formula; space group; case; theory; remark; E_vac − E_CBM [eV]; lab value
orthorhombic stannic oxide; Pnma, #62; (001)-oriented surface, 5.6 Å thick film; PBEsol+D3; -; 6.29; SnO2 (phase not stated): electron affinity 4.3 eV (conduction band minimum relative to vacuum)
InGa2AlO6; C2/c; (001) surface, 10.4 Å film; r²SCAN; -; 4.77; -
monoclinic InAlTe₃; P2₁/c, #14; (010)-oriented surface, 4.1 Å thick film; r²SCAN; -; 3.57; -
Pb2SeTe; P4/nmm; (001) surface, 12.6 Å film; LDA; -; 3.93; -
trigonal AgGaP₂Se₆; P-31c, #163; two-dimensional (2D) nanosheet, 1-layer; LDA; -; 4.71; -
orthorhombic Ba₂SrCl₆; Immm, #71; (100)-oriented surface, 10.1 Å thick film; HISS; -; 1.11; -
BaZrPd2Sb2; P-3m1; (11-20) surface, 9.1 Å film; r²SCAN; -; 3.50; -
rhombohedral Na₅HCl₄; R-3m, #166; (11-20)-oriented surface, 5.8 Å thick film; HSE06; -; 1.49; -
rhombohedral CaHgBr₂; R-3m, #166; (11-20)-oriented surface, 14.5 Å thick film; GGA-PBEsol; -; 2.75; -
orthorhombic CdZn₂Te₃; Imm2, #44; (010)-oriented surface, 13.2 Å thick film; GGA-PBEsol; -; 3.76; -
monoclinic VPt₃S₄Se₄; Pm, #6; two-dimensional (2D) nanosheet, 1-layer; r²SCAN+D3(BJ); doubtful; 5.27; -
hexagonal Rb₃OI; P6₃/mmc, #194; (11-20)-oriented surface, 7.7 Å thick film; r²SCAN+D4; -; 0.81; -
ordered W₀.₅Mo₀.₅S₀.₅Se₁.₅; -; In replacing W in a sheet, 1 in every 6 substituted; r²SCAN+rVV10; doubtful; 5.19; -
ordered Mg₀.₂₅Zn₀.₇₅Te; -; slab cut parallel to the (11-20) plane, t ≈ 11 Å, outermost Te atoms replaced with O; r²SCAN; -; 3.14; -
InAlSe2; I4/mcm; (100) surface, 4.1 Å film; HSE06; doubtful; 5.37; -
orthorhombic ordered In₀.₅Ga₀.₅Sb; Pmn2₁, #31; (110)-oriented surface, 8.7 Å thick film; r²SCAN; -; 4.11; -
Al2BP2As; P3m1; (11-20) surface, 7.4 Å film; HSE06; -; 4.20; -
tetragonal Ba₂InO₃Cl; P4/nmm, #129; (100)-oriented surface, 10.5 Å thick film; HSE06; -; 2.38; -
InAsS₃; -; P replacing As in a sheet, 1 in every 4 substituted; GGA-PBEsol; -; 4.82; -
ZrSnS₄; -; two-dimensional (2D) nanosheet; r²SCAN; -; 6.27; -
antimony sulfide; -; two-dimensional (2D) nanosheet; LDA; -; 4.22; -
tetragonal KNa₂VSe₄; I-42m, #121; (100)-oriented surface, 11.2 Å thick film; GGA-PBEsol; -; 4.62; -
trigonal NaRhS₂; P-3m1, #164; (10-10)-oriented surface, 9.3 Å thick film; HSE12s; -; 4.33; -
orthorhombic Sr₂HfTe₄; Pbam, #55; (010)-oriented surface, 13.1 Å thick film; TASK; -; 2.92; -